DFT results

| Compound | Space group | Functional | Maximum long-time d-shell magnetic moment in the paramagnetic phase [μ_B] | Largest instantaneous d-shell moment m_inst [μ_B] |
|---|---|---|---|---|
| Rh4FeZr | F-43m | PBEsol+DMFT | 2.906 | 2.995 |
| Cu4LiMn7 | Pmm2 | PBEsol+DMFT | 2.206 | 2.844 |